Computed values

K2NaNbSe4 in I-42m, (100) surface, 12.0 Å film by PET-MAD-S 1.6 (machine-learned potential) -> surface energy 0.22 J/m²
AgSbH6 in Fm-3m by r²SCAN -> density 3.812 g/cm³, mean distance to the nearest neighbour 1.845 Å, lattice constant a 7.433 Å, mean distance from H to its nearest neighbour 1.840 Å
BaSrIn in F4̄3m, No. 216, (110) face, 8.6 Å thick by GGA-PBEsol -> density of states within about 0.2 eV of the Fermi level 1.524 states/eV per atom
V₆Mo₂Mn in C2/m, No. 12, (001) face, 6.3 Å thick by GGA-PBEsol -> surface energy 3.36 J/m²
Ge₆Si₅C in Pm, No. 6, Bi_Ge defect (site 2 of 6), 1/12 substitution by r²SCAN+SOC -> density of states within about 0.4 eV of the Fermi level 0.123 states/eV per atom
La₄HfAs₅ in I4, No. 79, (100) face, 9.4 Å thick by r²SCAN -> work function 3.07 eV
LuCoH₃ in Cmcm, No. 63, (100) face, 3.5 Å thick by HSE -> theoretical band gap 0.90 eV
Mg₁₉Sn₂In₃ in P1, No. 1, well-separated dopants by LDA (remark: doubtful: it includes the strain energy of another functional's geometry) -> interaction energy of the pair (negative for attraction) -0.098 eV
Nb2NiSi2 in Immm by r²SCAN -> density of states within about 0.4 eV of the Fermi level 0.318 states/eV per atom
WMoSSe₃ in Pmc2₁, No. 26, two-dimensional (2D) nanosheet, layer number N = 1 by rVV10 (remark: doubtful) -> ionization potential 5.63 eV
Hg₂Zn₂SeTe₃ in P4̄m2, No. 115, Sb_Zn defect, 1/8 substitution by r²SCAN (remark: doubtful) -> substitution energy 2.40 eV
SnPt₃S₈ in P2/m, No. 10, two-dimensional (2D) nanosheet, thickness of 3 layers by HLE17 -> electron affinity 6.15 eV
Ir3Co in Imm2, (100) surface, 4.0 Å film by vdW-DF-C09 -> work function 4.53 eV
Ti₂GaSnGe₂ in P1, No. 1 by GGA-PBEsol -> energy of formation -0.43 eV per atom
Nb₆WIr in Amm2, No. 38, Sn_Nb defect (site 2 of 4), 16.7% Sn doping by GGA-PBEsol -> density of states within about 0.4 eV of the Fermi level 0.760 states/eV per atom
tungsten diarsenide in C2/m, No. 12, Ru_W defect, 1/12 substitution by AM05 -> density of states within about 0.4 eV of the Fermi level 0.393 states/eV per atom